First-principles data

LaRu (Pm-3m) by r2SCAN+SOC -> electronic density of states near the Fermi level (within about 0.2 eV) 0.681 states/eV per atom, polarization-averaged intraband plasma energy 6.241 eV, ρ_0λ averaged over transport directions 9.015 10⁻¹⁶ Ω m²
Ag2Sb (Fm-3m) by OFR2 -> electronic density of states near the Fermi level (within about 0.2 eV) 0.387 states/eV per atom, Fermi-surface average of v_F 8.989 10⁵ m/s
ordered Mg0.25Cd0.75O (I4/mmm) by PBEsol -> electronic density of states near the Fermi level (within about 0.2 eV) 0.101 states/eV per atom
Ti4ZnPd (Cmmm) by r2SCAN (remark: doubtful: the average over energy may be far from the value at the Fermi level itself, and can even change the other way) -> electronic density of states near the Fermi level (within about 0.2 eV) 0.540 states/eV per atom
Sr3N2 (P-3m1) by revTPSS -> electronic density of states near the Fermi level (within about 0.2 eV) 0.799 states/eV per atom
Zr2InMg (P4/mmm) by PBEsol -> electronic density of states near the Fermi level (within about 0.2 eV) 0.893 states/eV per atom, Fermi-surface average of v_F 3.198 10⁵ m/s, Hill-averaged shear modulus G_H 32.34 GPa, VRH Young's modulus 85.79 GPa, elastic stiffness constant C11 104.4 GPa, elastic stiffness constant C12 84.00 GPa
MgZrP2 (R-3m) by LDA (VWN) -> electronic density of states near the Fermi level (within about 0.2 eV) 0.194 states/eV per atom, Fermi-surface average of v_F 6.107 10⁵ m/s
Sc2RuPt (P4/mmm), +3% biaxial strain in the (100) plane by SOGGA (remark: doubtful) -> electronic density of states near the Fermi level (within about 0.2 eV) 0.247 states/eV per atom, Fermi-surface average of v_F 4.980 10⁵ m/s